Calculated properties

Within r2SCAN with semicore states, an O atom (bonded to 1 In and 2 Ga at 1.87 to 2.15 Å) in a-InGaZnO<sub>4</sub> cooled at a rate of 270 × 10¹² K/s (pristine, quenched model 8) (remark: such values missed their lab check; a learned potential made the glass) is found to have a quadrupole coupling C_Q of ¹⁷O of 5.70 MHz. The reaction Ge2H6(g) → GeH3* + GeH3* (dissociative adsorption) at the two atoms of one dimer (bare Si and bare Si) on otherwise bromine-terminated Si(001) 2x1 surface (A = 2.36 nm² per surface cell) was studied in HSE06-D3(BJ)//r2SCAN+rVV10 with a ωB97M-V cluster correction (remark: not checked against measurements), where its adsorption energy before reaction (negative if bound) equals -0.84 eV and its reaction energy (from the separated reactants to the product) equals -2.67 eV.